Calculated properties

PBEsol run on purple plague (Al₂Au), Cu substituting for Au, 1/16 substitution finished: substitutional energy = 0.83 eV
vdW-DF run on NiAgAl2 [C2/m], (010) surface, 4.3 Å film finished: density of states within about 0.2 eV of the Fermi energy = 0.820 states/eV per atom
rev-vdW-DF2 run on BN [P3m1], Be substituting for B (site 1 of 2), doped with 5.56% beryllium and biaxially strained by +1% in the (0001) plane finished: cell length a = 2.536 Å, lattice constant c = 6.450 Å, avg. dopant–NN distance (3 neighbors) = 1.554 Å, ΔV/V (per-atom volumes) = -0.442 %
HSE06 run on O₂PbSn, two-dimensional (2D) nanosheet finished: ionization potential = 5.20 eV
PBEsol run on AlB₂N₃ [I4̄m2] finished: cell length a = 2.707 Å, lattice constant c = 11.91 Å, density = 3.447 g/cc, average distance from each atom to its closest neighbor = 1.645 Å, shortest interatomic distance = 1.607 Å
PBEsol run on CNb [I4/mmm], neutral interstitial B, 32-atom simulation cell, +1.6% equibiaxial strain parallel to (001) finished: density of states within about 0.4 eV of the Fermi energy = 0.357 states/eV per atom
PET-OMat-S (machine-learned potential) run on ordered AlP₀.₂₅As₀.₅Sb₀.₂₅ [R3m], Si substituting for Sb, 1/4 substitution finished: substitutional energy = 0.55 eV
PBE run on CGeSi₂ (112̄0) surface [P3m1], 7.1-Å-thick slab finished: EA = 4.36 eV
PBE+D3(BJ) run on GeSSe [P3m1], two-dimensional (2D) nanosheet, layer count 2 finished: calculated band gap = 0.00 eV
PBE+D3(BJ) run on Hf₂S₄Se₂Zr [C2/m], neutral Se on the Hf site, 27 atoms per supercell, pure elements as reference finished: formation energy = 5.23 eV
PET-OMat-S (machine-learned potential) run on ordered Mg₀.₂Zn₀.₈Se₀.₂Te₀.₈ (100) surface [Imm2], 8.7-Å-thick slab finished: E_surf = 0.24 J m⁻²
AM05 run on ordered Cd₀.₅Zn₀.₅WO₄ [P2] finished: calculated largest Eg near the Fermi energy = 2.891 eV, calculated energy gap between occupied and unoccupied states = 2.891 eV
HSE06@PBE run on hexagonal MoTe₂, two-dimensional (2D) nanosheet, layer count 3 finished: ionization potential = 4.86 eV [experimental value: MoTe2 (P63/mmc): ionisation energy 4.9 eV ((0001) face, photoemission)]
PBEsol run on HgS [P63mc], (10-10) surface, 10.8 Å film finished: average distance from each atom to its closest neighbor = 2.426 Å, separation of the film's two opposite outermost atomic planes = 10.72 Å, shortest interatomic distance = 2.322 Å
r²SCAN run on BeSiZr [P6₃/mmc], neutral Be on the Si site, 24 atoms per supercell, pure elements as reference (remark: doubtful: it includes the strain energy of another functional's geometry) finished: formation energy = 1.30 eV
PBEsol run on Pb₃S₃Se₂Sn₃Te [Cm] finished: density = 7.046 g/cc, average distance from each atom to its closest neighbor = 2.897 Å, cell length a = 7.321 Å, cell length b = 12.70 Å, lattice constant c = 7.320 Å, β (conventional cell) = 109.7 deg